{"compound": "Nb5Si3", "space_group": "P63/mcm", "system": "Ni substituting for Si, 1 in 12", "method": "hybrid DFT (HSE06)", "remark": "doubtful: the average over energy may be far from the value at the Fermi level itself, and can even change the other way", "density of states within about 0.4 eV of the Fermi level [states/eV per atom]": 0.499}
{"compound": "Hf3TiSe4Te4", "space_group": "P3m1", "system": "Sc substituting for Hf (next to 3 Se and 3 Te), 1 in 9", "method": "MACE-MPA-0 (machine-learned potential)", "remark": "doubtful: it includes the strain energy of another functional's geometry", "substitution energy [eV]": -0.37}
{"compound": "orthorhombic MgTe", "space_group": "Imm2", "system": "bismuth dopant on a tellurium site, +0.5% biaxial strain in the (110) plane, 1/16 doping", "method": "DFT (PBEsol)", "lattice constant a [Å]": 4.546, "lattice constant b [Å]": 4.577, "lattice constant c [Å]": 6.473, "mean distance from the doped site to its 4 nearest neighbours [Å]": 2.851, "change in volume per atom [%]": 0.294}
{"compound": "monoclinic TaNbN", "space_group": "P2₁/m", "method": "PET-OMAD-S (machine-learned potential)", "lowest optical phonon at the zone centre (negative if imaginary) [cm⁻¹]": 94.98}